Simulation summary

transition-state theory on ωB97M-V//r2SCAN+rVV10 run on amorphous SiO2 with 4.1 OH per nm², reaction [C2F3O2]* + HfCl4 → Cl* + [C2F3O2]HfCl3 at a full inhibitor layer of CF3COOH (bound by CF3COOH + OH* → C2O2F3* + H2O; 3.4 per nm²), less one molecule per cell,, 1.45 nm² cell, gas at 10 Pa (remark: not checked against measurements; one patch of a glass that a learned potential made; the slab has a lower form; with estimated vibrations) finished: log10 of the net rate per site in s⁻¹, ignoring competing reactions (150 °C) = -4.7, log10 of the net rate per site in s⁻¹, ignoring competing reactions (250 °C) = -3.9, log10 of the net rate per site in s⁻¹, ignoring competing reactions (350 °C) = -3.4